Calculated properties

With RPA@PBEsol//r2SCAN+rVV10, we obtain for SiCl4 adsorbed on an α-cristobalite SiO2(101) slab carrying 4.9 Cl per nm² (0.61 intact molecules per nm²) (remark: not checked against measurements) an energy of adsorption, negative when adsorption is favorable of -0.25 eV.